{"formula": "Rh", "sg": "Fm-3m", "case": "randomly placed As atoms on Rh sites, 2.9 per 100 lattice sites", "xc": "r2SCAN on PBEsol geometries", "density of states at the Fermi level [states/(eV atom)]": 1.2}
{"formula": "SiO2", "sg": "P3121", "case": "cleavage along the (01-11) plane, α-quartz form, split where the interplanar distance is 0.94 Å, O atoms topmost on each fracture face", "xc": "PBEsol on rescaled r2SCAN geometries", "remark": "not checked against measurements; the slab may have begun to change phase, so it may depend on the thickness; the clean faces are a reconstruction, which may need heat to form; may depend on the slab's thickness; the indices depend on the axes' setting, which may be turned 180° about c from the usual one", "ideal work of separation to form two surfaces relaxed with (1×1) periodicity [J/m2]": 2.05}
{"formula": "a single Ge adatom on Ir(100)", "xc": "r2SCAN+rVV10", "remark": "not checked against measurements", "Eb of the adatom relative to the free atom (negative = bound) [eV]": -6.430}
{"formula": "amorphous In-Ga oxide (In:Ga = 1:5)", "case": "O atom (bonded to 1 In and 2 Ga; 3.92 Å from the defect) at an O vacancy holding one H (charge -1; as H on metal; the missing O was bonded to 1 In and 2 Ga; nearest metals In at 1.8 Å, Ga at 2.0 Å, Ga at 2.2 Å, Ga at 3.3 Å and Ga at 3.5 Å)", "xc": "LAK on r2SCAN geometries", "remark": "such values missed their lab check; a learned potential made the glass; metals trap two of the electrons, and in HSE06 such forms are almost never as stable as charge +1", "C_Q(¹⁷O) [MHz]": 4.59}
{"formula": "HN(CH3)2 surface species on NiSi(010) with Ni and Si in the outermost layer (axis lengths b < a < c)", "xc": "optB88-vdW//rev-vdW-DF2", "remark": "the same calculation in rev-vdW-DF2 missed its lab check on binding energies", "adsorption free energy in the harmonic approximation at 200 °C and 10 Pa [eV]": -0.12, "adsorption free energy in the harmonic approximation at 300 °C and 10 Pa [eV]": 0.14, "adsorption free energy in the harmonic approximation at 400 °C and 10 Pa [eV]": 0.40}
{"formula": "OH-terminated amorphous Al2O3 (7.2 OH nm⁻²)", "case": "band of the bend of OH bonded to two Al (the 4th highest in wavenumber of 4 such; one mode per cell) at the reacting site after the step O-H* + HfCl4 → O-HfCl3* + HCl, slab model with a cell area of 1.1 nm²", "xc": "r2SCAN+rVV10", "remark": "such values missed their lab check in r2SCAN+rVV10; one small patch, and a learned potential made the glass; other bonds also changed, which the equation doesn't show; the product may have lower forms", "band position (harmonic approximation) [cm^-1]": 748, "harmonic wavenumber ν̃ of the deuterated analogue (D instead of H) [cm^-1]": 567}
{"formula": "CoSi2(001)/Pca2_1-Hf0.5Zr0.5O2(001)/CoSi2(001) junction in short circuit with Si termination of both electrodes", "case": "8 cation planes thick, ordered alloy, fluorite-type CoSi2 strained to fit the film, abrupt single-domain model, polarization counted from cubic fluorite, with 1/2 O removed and 1/2 F added for each outermost cation at its top interface, polarized toward the top interface, at the interface that the polarization points away from", "xc": "r2SCAN+rVV10", "remark": "not checked against measurements; the electrode is strained by up to 5.1%", "interfacial O–Si contact density (O in the film, Si in the electrode) [per nm²]": 7.6, "minimum O(film)–Si(electrode) interatomic distance d_min [angstrom]": 1.67, "⟨d⟩ of O(film)–Si(electrode) contacts [angstrom]": 1.67, "interfacial Zr–Si contact density (Zr in the film, Si in the electrode) [per nm²]": 7.6, "minimum Zr(film)–Si(electrode) interatomic distance d_min [angstrom]": 3.18, "⟨d⟩ of Zr(film)–Si(electrode) contacts [angstrom]": 3.27}
{"formula": "reactant-side complex (gas-phase insertion, BBr3 + SiHCl → BBr2SiHBrCl)", "case": "multiplicity = 1", "xc": "ωB97X-D3(BJ)", "B-Br internuclear distance for the bond broken in going from reactants to products [angstrom]": 2.10, "MBO(B–Br) for the bond broken during the reaction": 0.82, "distance between the B and Si atoms that become bonded in the reaction [angstrom]": 2.55, "Mayer bond order of the B–Si bond formed in the reaction": 0.15, "distance between the Si and Br atoms that become bonded in the reaction [angstrom]": 2.44, "Mayer bond order of the Si–Br bond formed in the reaction": 0.72}